DFT results

formula, system, theory, result
gaseous Mo(O)HCl, name: chlorohydridooxomolybdenum, ωB97M-V//ωB97X-D3(BJ), Mo 4d share of the orbital emptied by vertical ionization 63 %; Mo 5s share of the orbital emptied by vertical ionization 19 %; H 1s share of the orbital emptied by vertical ionization 7 %; O 2p share of the orbital emptied by vertical ionization 5 %; root-mean-square radius of the orbital emptied by vertical ionization 1.4 Å
first transition state in the aqueous cleavage of the Si-Si bond of SiHF2-SiH3 (a cluster model of silicon) by HF, "3 further explicit waters, etchant at 1 mol/L, associative path; at this point: Si-F forms and 2 H transfers", ωB97M-V/SMD//B3LYP-D4, Si-Si Wiberg bond order (bond to the leaving group) 0.95; intrinsic atomic orbital charge on the central Si 1.33 e; intrinsic atomic orbital charge on the leaving Si 0.35 e; Si-F Wiberg bond order (forming bond) 0.11